Calculated properties

Calculations on tetragonal Nb3WMo4 in No. 123 with MACE-MPA-0 (machine-learned potential) yield an elastic constant C44 of 59.31 GPa, a Poisson's ratio (Hill average) of 0.351, a longitudinal speed of sound in a polycrystal of 6.172 km/s, a transverse speed of sound in a polycrystal of 2.953 km/s and an elastic Debye temperature of 387.4 K.
With EAM (force field), we obtain for trigonal Ta3Co7MoAl in No. 156 an elastic constant C44 of 31.68 GPa, a Poisson's ratio (Hill average) of 0.369, a longitudinal speed of sound in a polycrystal of 4.549 km/s, a transverse speed of sound in a polycrystal of 2.074 km/s and an elastic Debye temperature of 291.1 K.
Calculations on rhombohedral CoMn2TiO6 in No. 146 with DFT-PBEsol (remark: doubtful: differences from other cells or methods may come from unequal k-meshes, smearings or other settings) yield an elastic constant C44 of 21.36 GPa.
With N12, we obtain for tetragonal BaSrPb in No. 129 an elastic constant C44 of 7.70 GPa, a Poisson's ratio (Hill average) of 0.276, a longitudinal speed of sound in a polycrystal of 2.448 km/s, a transverse speed of sound in a polycrystal of 1.361 km/s and an elastic Debye temperature of 128.4 K.
With DFT-r2SCAN, we obtain for Nb3Cr2Mo4 in P-3m1 an elastic constant C44 of 111.8 GPa, a Poisson's ratio (Hill average) of 0.328, a longitudinal speed of sound in a polycrystal of 6.186 km/s, a transverse speed of sound in a polycrystal of 3.129 km/s and an elastic Debye temperature of 419.7 K.
Calculations on hexagonal Zr4C2SbS in No. 187 with SevenNet-l3i5 (machine-learned potential) yield an elastic constant C44 of 60.60 GPa, a Poisson's ratio (Hill average) of 0.322, a longitudinal speed of sound in a polycrystal of 5.841 km/s, a transverse speed of sound in a polycrystal of 2.994 km/s and an elastic Debye temperature of 388.4 K.
Calculations on tetragonal Cu5SnPb in No. 123 with PET-OMat-S (machine-learned potential) yield an elastic constant C44 of 22.53 GPa and a Poisson's ratio (Hill average) of 0.404.
With PET-OMat-S (machine-learned potential), we obtain for tetragonal RbMnS2 in No. 119 (remark: not the ground state) an elastic constant C44 of 16.64 GPa, a Poisson's ratio (Hill average) of 0.285, a longitudinal speed of sound in a polycrystal of 3.831 km/s, a transverse speed of sound in a polycrystal of 2.100 km/s and an elastic Debye temperature of 238.0 K.
With DFT-PBEsol, we obtain for rhombohedral ScSiO in No. 166 an elastic constant C44 of 86.62 GPa, a median energy of the optical transitions of 3.389 eV, a Poisson's ratio (Hill average) of 0.256, a longitudinal speed of sound in a polycrystal of 8.000 km/s, a transverse speed of sound in a polycrystal of 4.579 km/s and an elastic Debye temperature of 622.6 K.
With DFT-r2SCAN, we obtain for Y2Zn2Tl in P4/mbm an elastic constant C44 of 54.00 GPa, a Poisson's ratio (Hill average) of 0.277, a longitudinal speed of sound in a polycrystal of 3.929 km/s, a transverse speed of sound in a polycrystal of 2.183 km/s and an elastic Debye temperature of 255.1 K.
With PET-OMat-S (machine-learned potential), we obtain for Sc3CoCu2 in P4/mmm an elastic constant C44 of 50.02 GPa, a Poisson's ratio (Hill average) of 0.318, a longitudinal speed of sound in a polycrystal of 5.280 km/s, a transverse speed of sound in a polycrystal of 2.730 km/s and an elastic Debye temperature of 357.3 K.
Calculations on cubic RhCoZnAl in No. 216 with vdW-DF3-opt1 yield an elastic constant C44 of 115.9 GPa, a Poisson's ratio (Hill average) of 0.296, a longitudinal speed of sound in a polycrystal of 6.097 km/s, a transverse speed of sound in a polycrystal of 3.284 km/s and an elastic Debye temperature of 472.7 K.
Calculations on hexagonal Zr2Sn in No. 194 (constrained to the Ti2Sn lattice) with DFT-PBEsol yield an elastic constant C44 of 76.16 GPa, a Poisson's ratio (Hill average) of 0.319, a longitudinal speed of sound in a polycrystal of 6.256 km/s, a transverse speed of sound in a polycrystal of 3.224 km/s and an elastic Debye temperature of 412.4 K.
Calculations on spinel CdGa2O4 (at 4 GPa) with DFT-PBEsol yield an elastic constant C44 of 84.04 GPa, a Poisson's ratio (Hill average) of 0.368, a longitudinal speed of sound in a polycrystal of 6.291 km/s, a transverse speed of sound in a polycrystal of 2.873 km/s and an elastic Debye temperature of 430.2 K.
With PET-OMat-S (machine-learned potential), we obtain for trigonal FeCo9Pd2 in No. 156 an elastic constant C44 of 68.59 GPa, a Poisson's ratio (Hill average) of 0.270, a longitudinal speed of sound in a polycrystal of 5.278 km/s, a transverse speed of sound in a polycrystal of 2.961 km/s and an elastic Debye temperature of 432.1 K.
With MACE-MPA-0 (machine-learned potential), we obtain for FeGa4Al in I4/mcm an elastic constant C44 of 33.71 GPa, a Poisson's ratio (Hill average) of 0.252, a longitudinal speed of sound in a polycrystal of 4.383 km/s, a transverse speed of sound in a polycrystal of 2.523 km/s and an elastic Debye temperature of 335.6 K.